First-principles data

[rev-vdW-DF2] AlCpI2 adsorbed on Al-terminated Al3Ta(110) (remark: this method missed its lab check on binding energies): Gibbs free energy change on adsorption (harmonic) at 200 °C and 10 Pa = -1.20 eV, Gibbs free energy change on adsorption (harmonic) at 300 °C and 10 Pa = -0.91 eV, Gibbs free energy change on adsorption (harmonic) at 400 °C and 10 Pa = -0.63 eV
[PBE0-D3(BJ)] gas-phase reaction RhBr3 + H2 → RhHBr2 + HBr (remark: not checked against measurements; a ground state's spin is unsure): heat of reaction at 298 K (ΔH, negative if exothermic) = 17.3 kJ/mol, reaction entropy at 298 K and 1 bar = 35 J/(mol K)
[DFT (LDA)] polar orthorhombic (Pca21) ZrO2 with La on 6.25% of the cation sites and W on 3.12% of the cation sites, stress-free, one quasi-random Zr29La2WO64 cell (remark: not checked against measurements): VRH bulk modulus = 212 GPa, arithmetic mean of the Voigt and Reuss shear moduli = 100 GPa
[r2SCAN+rVV10] monoclinic HfO2, space group P21/c, doped with nickel (3.12% of cation sites) and containing 1.56% compensating oxygen vacancies, unstressed, disorder represented by a single Hf31NiO63 quasirandom cell (remark: not checked against measurements): VRH bulk modulus = 195 GPa, arithmetic mean of the Voigt and Reuss shear moduli = 99 GPa